DFT results

β-Si3N4, arsenic at the nitrogen position (AsN), 6h N site, charge -2, As relaxed off the site, no free-carrier scattering, 1e20 defects/cm³, averaged over directions by PBEsol (partly with r2SCAN force constants) + T-matrix and Boltzmann transport (remark: the same calculation in r2SCAN missed its lab check on dopants that give free carriers; the defect's scattering is probably a little low; may not be converged in the phonon mesh; this method makes the pure crystal's conductivity far too high) -> added thermal resistivity at 300 K 13 m K/kW